Simulation summary

trigonal NaKPdC2 [P3m1] by sX-LDA (remark: without LO-TO splitting) -> highest zone-center phonon frequency 1997 cm⁻¹
tetragonal Fe5Al4Si [P4/mmm] by SevenNet-0 (machine-learned potential) (remark: without LO-TO splitting) -> highest zone-center phonon frequency 300 cm⁻¹
rhombohedral SrNi2Si [R-3m] by DFT-PBEsol (remark: without LO-TO splitting) -> highest zone-center phonon frequency 375 cm⁻¹
rhombohedral Mg2Sn3S3Se2 [R-3m] by DFT-r2SCAN (remark: without LO-TO splitting) -> highest zone-center phonon frequency 301 cm⁻¹
Mg3Cd [Fm-3m] by DFT-r2SCAN (remark: without LO-TO splitting) -> highest zone-center phonon frequency 243 cm⁻¹
orthorhombic arsenious sulfide (As2S3) [Pnma], constrained to the Sb2S3 lattice by r2SCAN+D3(BJ) (remark: without LO-TO splitting) -> highest zone-center phonon frequency 399 cm⁻¹
monoclinic Pb6S3SeTe2 [C2/m], under +5.4% shear between [010] and [100] by PET-OMat-S (machine-learned potential) (remark: without LO-TO splitting) -> highest zone-center phonon frequency 190 cm⁻¹
rhombohedral Cd3HgS3Te [R3m] by DFT-PBEsol (remark: without LO-TO splitting) -> highest zone-center phonon frequency 264 cm⁻¹